interstitial H near the interface of SiO2 on the polar faces of 4H-SiC (model 3) (4.9 Å into the 4H-SiC from interface 1, the Si face, (0001), of 4H-SiC against SiO2, bonded to 1 C + 1 Si at charge +1, bonded to 3 Si at charge -1) was studied in HSE06 (remark: one site in one model; a metastable level; this method missed its lab check; includes rebonding), where its E_opt(0 → +1) above E_V of 4H-SiC equals -0.19 eV, its relaxation energy after the vertical transition from charge 0 to +1 equals 2.62 eV and its ΔQ between the relaxed geometries of charge states +1 and 0 equals 2.2 amu^½ Å.